Compound & Symmetry & Method & Result \\
\hline
WNa3O3F3 & R3 & HSE06 & computed least direct gap 6.38 eV; computed band gap with spin-orbit coupling 6.12 eV; computed least direct gap with spin-orbit coupling 6.28 eV \\
Rh2HfY & P4/mmm & r2SCAN & elastic constant (C11) 190 GPa; elastic constant (C12) 125 GPa; elastic constant (C13) 117 GPa; elastic constant (C33) 199 GPa; elastic constant (C44) 43.1 GPa; elastic constant (C66) 44.7 GPa \\
YMnFeGe2 & I-4m2 & r2SCAN & log moment slope with log volume 0.89; hydrostatic bulk modulus 96.0 GPa \\
NaAgF6 & R-3 & r2SCAN & electron mass (in the ab plane) 18 m_e; electron mass (along c) 33 m_e \\